Simulation summary

## Nb6Mo6Pb2SiGe in R3
vdW-DF3-opt1 results
calculated band gap: 0.00 eV

## InSb₃S₂Te₄ in Pm
rev-vdW-DF2 results
remark: doubtful: the gap is so narrow that the bands may be crossed or inverted
calculated band gap: 0.08 eV

## Cu8GaAl2 in P-1, (100) surface, 3.5 Å film
DFT-HSE06 results
calculated band gap: 0.00 eV

## Y₂ZnIn (110) in P4/mmm, slab thickness = 7.6 Å
r2SCAN+SOC results
calculated band gap: 0.00 eV

## Ga₄Al₂PAs₅ in R3
DFT-r2SCAN results
calculated band gap: 1.28 eV

## ζ-Fe2N-type CV₂ (001), slab thickness = 7.5 Å
DFT-HSE06 results
calculated band gap: 0.00 eV
measured: bulk VC0.5 (alloy, orthorhombic, Pbcn): band gap = 0 eV (a metal, no gap)

## Y₃Au₂Ag₃ (101̄0) in P6̄2m, slab thickness = 12.8 Å
DFT-HSE06 results
calculated band gap: 0.00 eV

## CeCuOS in P4/nmm
DFT-HSE06 results
remark: doubtful
calculated band gap: 1.49 eV